DFT results

Diffusion of interstitial Ge in Al$_2$O$_3$ (alumina) (C2/m) (θ-phase, 4+ charge state) was studied in HSE (remark: In r2SCAN a form with the displaced host atom further from the guest, or the host further rearranged, lies up to 0.2 eV below the lowest compact form), where its migration energy (E$_m$) parallel to [0 1 0] equals 1.59 eV. Within HSE, Na migration by the interstitial mechanism in GeO2 (α-quartz, charge +1) (remark: 1 of the search's elastic bands or relaxations gave no result, which could hide a lower path; this method missed its lab check) is found to have an energy barrier to migration along [0 0 1] of 0.08 eV. Ga migration by the vacancy mechanism in AlN (P63mc) (wurtzite, on Al's site, paired with a vacancy of Al, charge -3) was studied in r²SCAN, where its migration barrier within the (0 0 1) plane equals 2.22 eV, its energy of the highest-lying transition state in which the impurity atom moves equals 1.96 eV and its upper limit of the migration energy for three-dimensional diffusion equals 2.52 eV. Within HSE, diffusion of interstitial Cr in GaN (gallium nitride) (3+ charge state, unpaired electrons: 3) is found to have a migration barrier within the (0 0 1) plane of 2.16 eV. Within r²SCAN, diffusion of interstitial W in LiTaO$_3$ (lithium tantalate) (R3c) (rhombohedral, 6+ charge state) (remark: In r2SCAN a form with the displaced host atom further from the guest, or the host further rearranged, lies up to 0.2 eV below the lowest compact form; In r2SCAN the search met a form with two or more host atoms on other elements' sites, 3.4 eV under the path's top; The lowest form's or the saddle's largest moves, in the smaller cell and then in HSE06, add up to over 0.8 Å, so HSE06's value is less sure) is found to have an E$_{mig}$ for 3D diffusion of 4.52 eV. Within RPA+ on HSE06's orbitals, diffusion of interstitial B in Si$_2$N$_2$O (disilicon dinitride oxide) (orthorhombic, 1- charge state) (remark: this method missed its lab check) is found to have a migration energy within the (0 0 1) plane of 3.36 eV. Within r²SCAN, diffusion of interstitial Pd in WSe$_2$ (tungsten diselenide) (P6$_3$/mmc) (bulk 2H, neutral charge state) is found to have a migration barrier within the (0 0 1) plane of 0.64 eV. Within RPA+ on r2SCAN's orbitals, diffusion of interstitial Au in ZnS (zinc sulfide) (zinc-blende, 1+ charge state) (remark: this method missed its lab check) is found to have a barrier to long-range migration in 3D of 0.63 eV. Within r²SCAN, diffusion of interstitial vanadium in Y$_2$O$_3$ (yttrium oxide) (Ia$\bar{3}$) (bixbyite, 2+ charge state, unpaired electrons: 3) is found to have an E$_{mig}$ for 3D diffusion of 2.34 eV. Zr-vacancy-assisted migration of Zr-site Ga in ZrO$_2$ (zirconia) (monoclinic, 5- charge state) was studied in RPA+ on r2SCAN's orbitals (remark: The guest and the vacancy have formal charges of one sign, so they may repel, and be kept together only by the definition; this method missed its lab check), where its energy barrier to migration along [0 1 0] equals 2.55 eV. Diffusion of interstitial La in SiC (silicon carbide) (4H, 3+ charge state) was studied in HSE (remark: this method missed its lab check), where its migration energy within the (0 0 1) plane equals 2.70 eV. Within HSE, O-vacancy-assisted migration of O-site C in SiO$_2$ (silica) (P3$_2$21) (α-quartz, 2- charge state) (remark: The r2SCAN search in the smaller supercell gave a path whose top lies 0.4 eV above this path's highest saddle in that same cell; In r2SCAN a form with the empty site further from the guest, or the host further rearranged, lies up to 0.8 eV below the lowest compact form; The r2SCAN search in 72 sites also met a path whose top is at only about 4.2 eV; The lowest form's or the saddle's largest moves, in the smaller cell and then in HSE06, add up to over 0.8 Å, so HSE06's value is less sure) is found to have a migration energy (E$_m$) parallel to [0 0 1] of 4.41 eV and an energy of the highest-lying transition state in which the impurity atom moves of 4.52 eV. Within r²SCAN, diffusion of interstitial Br in Si$_3$N$_4$ (silicon nitride) (β-phase, 1- charge state) (remark: this method missed its lab check) is found to have an energy barrier to migration along [0 0 1] of 0.03 eV. Ag migration by the interstitial mechanism in ZnTe (zinc-blende, charge +1) was studied in r²SCAN (remark: this method missed its lab check), where its barrier to long-range migration in 3D equals 0.25 eV. Diffusion of interstitial H in TiO$_2$ (titanium dioxide) (rutile, 1+ charge state) was studied in CCSD(T) embedded in RPA+ (remark: The test that the top is a first-order saddle didn't settle; this method missed its lab check), where its energy barrier to migration along [0 0 1] equals 0.75 eV. Within HSE06 on a learned potential's paths, diffusion of interstitial Al in ordered In$_{0.5}$Al$_{0.5}$P (P$\bar{4}$m2) (ion charge: 3, path: the easiest) is found to have a migration barrier E$_m$ of 1.67 eV.